Simulation summary

Formula & Symmetry & System & Method & Remark & Formation energy from the elements [eV atom⁻¹] \\
\hline
monoclinic BaPt2BiSb (barium platinum bismuth antimonide) & P21/m, monoclinic & - & PET-MAD-S 1.6 (machine-learned potential) & - & -0.81 \\
monoclinic Sr2FeCuO4 (strontium iron copper oxide) & C2/m, monoclinic & 2 + 2 superlattice & r2SCAN & not the ground state & -2.10 \\